With DFT-r2SCAN, we obtain for Na2GeO3 [No. 36] a magnetic moment of 0.00 μB per atom.
Calculations on Ru8Ca4SrBaSi8 [No. 123] with DFT-r2SCAN yield a magnetic moment of 0.00 μB per atom.
Calculations on Hg4Cd30Te [C2/m] with r2SCAN+rVV10 yield a magnetic moment of 0.00 μB per atom.
Calculations on CsScIr5Si2 [P4/mmm] with DFT-r2SCAN yield a magnetic moment of 0.00 μB per atom.
With r2SCAN+rVV10, we obtain for Zr3C2 [No. 164] a magnetic moment of 0.00 μB per atom.
With DFT-r2SCAN, we obtain for In2Na5SbTe4S4 [No. 3] a magnetic moment of 0.00 μB per atom.
Calculations on SrLaO4 [No. 8] with DFT-r2SCAN (remark: the magnetic order is undecided) yield a magnetic moment of 0.17 μB per atom.
Calculations on Ru2VSc [No. 123] with DFT-r2SCAN yield a magnetic moment of 0.00 μB per atom.
Calculations on Sr2CaO3 [Fddd] with DFT-r2SCAN yield a magnetic moment of 0.00 μB per atom.
With r2SCAN+U+rVV10, we obtain for Ti2O3F2 [No. 65] a magnetic moment of 0.00 μB per atom.
With DFT-r2SCAN, we obtain for Ga8CoZr2 [No. 123] a magnetic moment of 0.00 μB per atom.
With DFT-r2SCAN, we obtain for Zn2MgO3 [No. 9] a magnetic moment of 0.00 μB per atom.
Calculations on Mg3VO4 [P2/c] with r2SCAN+U yield a magnetic moment of 0.00 μB per atom.
With DFT-HSE06, we obtain for Ge2SiC [No. 122] a magnetic moment of 0.00 μB per atom.
Calculations on SnCd8Mg7Si16P32 [No. 3] with r2SCANh yield a magnetic moment of 0.00 μB per atom.
Calculations on IrRuTe4 [No. 14] with r2SCAN+rVV10 yield a magnetic moment of 0.00 μB per atom.
Calculations on InGaAs2 [P-42c] with DFT-r2SCAN yield a magnetic moment of 0.00 μB per atom.
Calculations on WTi2MgPb4O12 [No. 25] with DFT-r2SCAN yield a magnetic moment of 0.00 μB per atom.
With r2SCAN+rVV10, we obtain for WTe4O5F20 [P-1] a magnetic moment of 0.00 μB per atom.
With r2SCAN+rVV10, we obtain for Li3Zn4GaAl2Si10S10 [C2/m] a magnetic moment of 0.00 μB per atom.
With DFT-r2SCAN, we obtain for ZnIrNbMg [No. 216] a magnetic moment of 0.00 μB per atom.
With r2SCAN+rVV10, we obtain for Al3Li2NaSb2Te2Br2 [No. 156] a magnetic moment of 0.00 μB per atom.
With DFT-r2SCAN, we obtain for Ca4KP2I3 [No. 166] a magnetic moment of 0.00 μB per atom.
Calculations on NiCu16Ca7O32 [No. 5] with r2SCAN+U (remark: the magnetic order is undecided) yield a magnetic moment of 0.04 μB per atom.
With r2SCAN+rVV10, we obtain for Hf5Sc17CsSe24S12 [No. 10] a magnetic moment of 0.00 μB per atom.
Calculations on YSF [No. 198] with r2SCAN+rVV10 yield a magnetic moment of 0.00 μB per atom.
With DFT-r2SCAN, we obtain for IrRhBi2SrBa3O10 [No. 5] a magnetic moment of 0.00 μB per atom.
Calculations on Hf5Sc18LaN24 [No. 139] with DFT-PBEsol yield a magnetic moment of 0.00 μB per atom.
With DFT-r2SCAN, we obtain for OsIr5Ni10Te32 [No. 5] a magnetic moment of 0.00 μB per atom.
Calculations on Ta2CaN2 [No. 166] with DFT-r2SCAN yield a magnetic moment of 0.00 μB per atom.
Calculations on NbAgLi2Si4O12 [No. 4] with DFT-r2SCAN yield a magnetic moment of 0.00 μB per atom.
Calculations on CuTi2O5 [Cmcm] with r2SCAN+U (remark: the magnetic order is undecided) yield a magnetic moment of 0.12 μB per atom.